Simulation summary

r2SCAN ΔSCF on r2SCAN+rVV10 geometries run on amorphous SiO2 bearing 2.1 trimethylsiloxy (OSiMe3) groups and 2.1 OH per nm², N atom (in C5H9N2, which has no bond to the surface; bonded to 3 C; one of 2 alike) of reacted 1,3-dimethylimidazol-2-ylidene (turned into C5H9N2 (with H from the slab, with no bond to the surface)), adsorbate coverage of 0.69 per nm² (remark: its lab check passed, but had no case like this; one small patch, and a learned potential made the glass; the surface is metastable, as it has a lower form; other products may be lower) finished: N 1s core-level binding energy (CLBE, from the surface's pre-adsorption vacuum level, aligned to one measured peak) = 407.14 eV
PBEsol ΔSCF on r2SCAN geometries run on rhombohedral lanthanum aluminum oxide in R-3c, vacancy-nitrogen pair (V_O–N_O), charge +1, atom: N with 2 Al at 1.86 to 1.95 Å and 4 La at 2.56 to 2.75 Å, part of the defect (remark: such values missed their lab check) finished: N 1s BE shift referenced to the nitrogen-on-oxygen defect with charge -1 = 0.56 eV
r2SCAN+rVV10 run on Ir(111), with a quarter layer of O in fcc hollows (2×2), band of the bend of CH bonded to two C and Pt (mixed with the rock of CH3 bonded to Pt; the 6th highest in wavenumber of 6 such; 3 modes per cell) at the reacting site after the step Pt(MeCp)Me3 → C9H15Pt* + H* (Pt(MeCp)Me3 dissociates at a C-H bond of the ring's methyl), 1.0 nm² cell (remark: such values missed their lab check in r2SCAN+rVV10; the product may have lower forms) finished: intensity-weighted band center in the harmonic approximation = 837 cm-1
hybrid DFT (HSE06) run on monoclinic ZrO2 in P21/c, Cl on O's site next to N on O's site, charge +1, spin 1/2, on the O site with 3 Zr at a mean 2.09 Å and the O site with 3 Zr at a mean 2.09 Å, about C1 symmetry, nucleus: Zr with 5 O at 2.05 to 2.19 Å, 1 N at 2.23 Å and 1 Cl at 2.45 Å, 2.23 Å from the atom with the most spin (remark: this charge is never the stable one; the isotropic part lacks core polarization) finished: ⁹¹Zr dipolar hyperfine term T (A∥ = a_iso + 2T) = 0.53 MHz
hybrid DFT (HSE06) run on wurtzite aluminium nitride, hydrogen-titanium pair (H_i–Ti_Al), charge -2, spin 1, about Cs symmetry, nucleus: Al with 4 N at 1.84 to 1.93 Å, 3.04 Å from the atom with the most spin, mean of 2 alike (remark: the isotropic part lacks core polarization) finished: isotropic hyperfine parameter a for ²⁷Al = -1.96 MHz, ²⁷Al dipolar hyperfine coupling b (A_∥ = a_iso + 2b) = 0.95 MHz
HSE06 ΔSCF on r2SCAN+rVV10 geometries run on bare (111) slab of bixbyite-phase In2O3, Hf atom (bonded to 4 N, and to O of the surface) of intact adsorbed Hf(NMe2)4, adsorbate coverage of 0.56 per nm² (remark: not checked against measurements; less sure for a transition metal in a compound) finished: Hf 4f7/2 CLS (reference: Hf bonded to 4 N in gas-phase TDMAHf) = 0.74 eV
LC-ωPBE-D3(BJ)/SMD//B3LYP-D4 run on Ga–O bond cleavage in GaF2(H2O)-OGa(OH)2(H2O) (a cluster model of Ga2O3) by HF together with H3O⁺ in aqueous solution, reactants plus 3 explicit H2O, preformed etchant complex conc. 1 M, incoming group attaches to the metal first (remark: this method missed its lab check; the change with temperature is unreliable; the metal has fewer neighbors than in many solids, so may react far more easily than its film; the metal may hold too few waters; ωB97M-V's barriers on metals are below measured ones; forms with a further bridge, which can be much lower, were left out) finished: log10 of the per-bond transition state theory rate in s⁻¹ at 80 °C with 1 M preformed etchant complex = 6.0
PBEsol ΔSCF on r2SCAN+rVV10 geometries run on hydroxylated monoclinic HfO2(-111), with 2.3 terminal OH and 2.3 bridging OH per nm², C atom (bonded to 3 H and F) of intact adsorbed CH3F, coverage 0.76 per nm² (remark: not checked against measurements; less sure, as electrons probably drifted into a level that the hole pulls down) finished: C 1s core-level shift with respect to gaseous CH3F (its C bound to 3 H and F) = -1.21 eV